Computed values

Re₄S₄Te₃Se (space group R3m) / rMS-RPBEl / volume per atom: 21 A^3/atom
Mg₃CdTe₂S₂ (space group Cmm2) / LDA / formation enthalpy: -1.0 eV/atom
GaSb (space group P42/mnm) / r2SCAN / D_calc: 5.210 g/cm^3 / mean nearest-neighbour (NN) spacing: 2.643 Å / a: 7.498 Å / lattice constant c: 4.342 Å / average of the 4 shortest interatomic distances from the Sb site: 2.663 Å; vs experiment: GaSb (F-43m): density 5.6137 g/cm³ (single crystal, 298 K)
In₂PbI₅Cl (space group P1) / PBEsol / hole conductivity effective mass (directional harmonic mean): 1.209 m_e / isotropic shear modulus μ (Hill approximation): 3.53 GPa / Hill-averaged Young's modulus: 9.53 GPa / maximum phonon frequency at Γ (simulation cell): 199.9 1/cm / excess enthalpy over a mechanical mixture of R3 In₂PbI₆ and R3 In₂PbCl₆: 11.31 meV/atom / Poisson's ratio νH in the Hill approximation: 0.351
Nb₄GaC₂P (space group P-6m2) / PBEsol / isotropic shear modulus μ (Hill approximation): 123.7 GPa / Hill-averaged Young's modulus: 309.4 GPa / C11: 347.6 GPa / C12: 99.20 GPa / C13: 166.2 GPa / C33: 306.8 GPa
Sr₆Pb₂SO (space group Fm-3m) / HSE06 (remark: doubtful: the gap is so narrow that the bands may be inverted) / electron band mass: 0.06 m_e
Rh-Pt-Zn-Sn compound RhPtZnSn (space group Pmmm) / PBEsol+DMFT / largest long-lived d-shell local moment in the paramagnetic state: 0.046 μB / maximum short-time (τ = 0) d-shell moment: 1.103 μB / quasiparticle mass enhancement factor m*/mb: 1.050
InGa₂SbAs₂ (space group Cm) / PBEsol / formation enthalpy: -0.2 eV/atom
wolframite-type MgMoO₄ / SCAN+rVV10 / electron band mass: 1.77 m_e
BaRh₂GeAs (space group Fmm2) / PBEsol / computed band gap: 0.0 eV
tantalum vanadium nitride (TaVN₂) (space group Cmc2₁) / r2SCAN / computed band gap: 0.0 eV
strontium ruthenium copper silicide (Sr₂RuCuSi₂) (space group P-4m2) / r2SCAN+rVV10 / DOS within ~0.2 eV of EF: 0.493 states/eV per atom